With r²SCAN, we obtain for GaTiHfC (space group #164) a single-crystal elastic constant C11 of 316 GPa, a single-crystal elastic constant C12 of 71.9 GPa, a single-crystal elastic constant C13 of 71.6 GPa, a single-crystal elastic constant C33 of 273 GPa, a single-crystal elastic constant C44 of 105 GPa and a single-crystal elastic constant C14 of -7.0 GPa. Calculations on CaIrPtGa2 (space group P4/nmm) with r²SCAN yield a ρλ figure of merit along the worst transport axis of 22.0 ×10⁻¹⁶ Ω m².